First-principles data

We ran r²SCAN+rVV10 on Nb4S9 (space group R3m) and found that its mean atomic volume is 22.7 A^3/atom.